orthorhombic CuNCO (space group No. 63); rVV10; formation energy: 0.3 eV/atom
monoclinic LaHgHfSb3 (space group No. 11); r2SCAN-L (remark: doubtful: it includes the strain energy of another functional's geometry); formation energy: -0.6 eV/atom
cubic TaInF6 (space group No. 225); HSE06; formation energy: -3.0 eV/atom
hexagonal ZrTiCSe (space group No. 187); r²SCAN; formation energy: -1.3 eV/atom
orthorhombic KCa2TaO5 (space group No. 71); LDA; formation energy: -3.3 eV/atom
cubic SrAg4In (space group No. 216); GGA-PBEsol; formation energy: -0.2 eV/atom
trigonal GaPbO3 (space group No. 162); LDA; formation energy: -1.5 eV/atom
cubic TiZrZn2 (space group No. 225); GGA-PBEsol; formation energy: -0.2 eV/atom
tetragonal MgNbPt2 (space group No. 123); LDA; formation energy: -0.8 eV/atom
tetragonal AgHg2AlSe4 (space group No. 121); SevenNet-l3i5 (machine-learned potential); formation energy: -0.4 eV/atom
monoclinic InAgSe2 (space group No. 10); GGA-PBEsol; formation energy: -0.3 eV/atom; vs measured: InAgSe2 (I-42d): formation enthalpy -241.8 kJ/mol
LuNiCuZn (space group R3m); r²SCAN; formation energy: -0.3 eV/atom